Simulation summary

RuSi2 [Fm-3m], on the lattice of CoSi2 by CHGNet 0.3.0 (machine-learned potential) (remark: without LO-TO splitting) -> top zone-centre optical mode 175 cm^-1
Zn$_{4}$GeSiO$_{8}$ [I$\bar{4}$, tetragonal] by SevenNet-0 (machine-learned potential) (remark: without LO-TO splitting) -> top zone-centre optical mode 855 cm^-1